First-principles data

bromellite (BeO), B–H complex (B_Be–Hᵢ), charge state 0, Cs symmetry
functional: RPBE at r2SCAN's lattice
H-B bond distance at the defect site: 1.154 Å